First-principles data

Task: estimate the PBE result for the (100) surface of orthorhombic NiGe (space group Pnma) (8.1 Å film).
Answer: surface energy per unit area 1.7 J/m2

Task: estimate the r2SCAN result for Sb substituting for Mg in HgMgSe2 (space group P3m1) (1 in 9).
Answer: length of lattice vector a 4.352 Å, lattice constant c 6.948 Å, average of the 4 shortest interatomic distances from the doping site 2.797 Å and relative change in volume per atom 2.061 %

Task: estimate the PBE result for As2 In4 P1 Sb1 (space group #6).
Answer: calculated bandgap 0.0 eV

Task: estimate the PBEsol result for Au4 P2 Pb1 Sb2 Si1 (space group #38).
Answer: formation energy 0.2 eV/atom

Q: What does LDA give for a sheet of Cr1 P1 S4 (space group #12) (layer number N = 1)?
A: The ionisation energy is 5.8 eV.

Q: What does HSE06 give for Ag1 Au1 Cu2 La4 Se8 (space group #3)?
A: The calculated bandgap is 1.7 eV.

Q: What does LDA give for a sheet of Ga3 S1 Se1 Te1 (remark: doubtful: it includes the strain energy of another functional's geometry)?
A: The formation energy is -0.5 eV/atom.

Q: What does GFN1-xTB (tight binding) give for Mo2 Nb2 S5 Se1 (space group #6)?
A: The volume is 17 Å^3/atom.

Q: What does LDA give for Mo1 N3 Nb2 (space group #63)?
A: The volume is 10 Å^3/atom.

Q: What does MACE-MPA-0+D3(BJ) (machine-learned potential) give for YScNb2O8 (space group P2)?
A: The formation energy is -3.2 eV/atom.

Q: What does PBE give for the (001) face of monoclinic HfO2 (slab thickness = 5.2 Å)?
A: The electron affinity (EA) is 2.8 eV.
Experiment gives HfO2 (phase not stated) an electron affinity of 2.7 eV.

Task: estimate the LDA result for the (001) face of stishovite (SiO2) (space group #136) (slab thickness = 8.1 Å).
Answer: surface energy per unit area 3.3 J/m2
In the lab, SiO2 (amorphous) shows a mean surface energy of 0.259 J/m² (296 K, surface enthalpy, dried precipitated silica gel, heat of solution calorimetry).